First-principles data

crystal & space group & functional & result \\
\hline
Mg4In5Al & P4/mmm & DFT-r2SCAN & In 5s PDOS per atom integrated over occupied states 1.4; DOS-weighted average of E − EF over occupied In 5s states -5.35 eV; In 5p PDOS per atom integrated over occupied states 2.6; DOS-weighted average of E − EF over occupied In 5p states -3.19 eV; Al 3p PDOS per atom integrated over occupied states 1.8; DOS-weighted average of E − EF over occupied Al 3p states -4.29 eV \\
Na2LiVBr6 & R3 & r2SCAN+U+rVV10 & valence-band effective DOS at 300 K 5.1e+20 cm^-3; energy offset ΔE to the next same-spin valence band 0.01 eV; energy separation between the spin-up and spin-down valence-band maxima 0.29 eV \\
LaRu2GeP & I4mm & DFT-r2SCAN & average net Bader charge per La atom 1.58 e; average net Bader charge per Ru atom -0.41 e; average net Bader charge per Ge atom -0.17 e; average net Bader charge per P atom -0.59 e \\
AuSc4N3 & No. 194 & DFT-r2SCAN & total spin magnetization with SOC 0.57 μB per formula unit \\
Cu2AsTeSe2 & No. 36 & DFT-r2SCAN & Cu 3d partial density of states at the Fermi level per eV per Cu atom 0.46; As 4s partial density of states at the Fermi level per eV per As atom 0.12; As 4p partial density of states at the Fermi level per eV per As atom 0.12; Te 5s partial density of states at the Fermi level per eV per Te atom 0.006; Te 5p partial density of states at the Fermi level per eV per Te atom 0.78; Se 4p partial density of states at the Fermi level per eV per Se atom 0.60 \\
CaRu2SiP & No. 107 & DFT-r2SCAN & average interband ε₂ between 800 and 2500 nm 16 \\
Sc2WMn5B2 & No. 127 & DFT-r2SCAN & magnetic polarization J 0.89 T; spin polarization P at the Fermi energy -3 % \\
SrMgGe2O6 & No. 15 & DFT-HSE06 & calculated minimum vertical gap between the valence and conduction bands 5.23 eV; calculated band gap in the presence of spin-orbit coupling 5.21 eV \\
Zr2NiC & Cmcm & DFT-r2SCAN & Zr 4d partial density of states at the Fermi level per eV per Zr atom 0.51; Ni 3d partial density of states at the Fermi level per eV per Ni atom 0.34; C 2p partial density of states at the Fermi level per eV per C atom 0.13 \\
CsNaSe & P4/nmm & r2SCAN+rVV10 shifted to the HSE06 gap & refractive index n (λ → ∞) 1.98; ion-clamped dielectric constant 3.94; n at 589 nm 2.08; static electronic birefringence 0.015; optical anisotropy Δn (589 nm) 0.015; Abbe value 13 \\
LaAu2InSn & No. 129 & DFT-r2SCAN & total DOS at the Fermi energy calculated with SOC 0.36 per eV per atom \\
Sr3Pt2Sb4 & C2/m & r2SCAN+rVV10 & bare plasma frequency ωpl 2.52 eV; RMS Fermi velocity 4.27 ×10⁵ m/s; ρλ 35.5 ×10⁻¹⁶ Ω m²; lowest Drude plasma frequency 1.98 eV; largest intraband plasma frequency 3.09 eV; ρλ product along the best axis 23.7 ×10⁻¹⁶ Ω m² \\